We ran WC on monoclinic TiVS3 (P2_1/m, no. 11) (remark: doubtful: it includes the strain energy of another functional's geometry) and found that its formation energy is -1.38 eV per atom.
We ran hybrid DFT (HSE06) on the (111) face of vacancy-ordered double perovskite K2TiCl6 (Fm-3m, no. 225) (11.2 Å film) and found that its calculated smallest direct gap is 3.640 eV.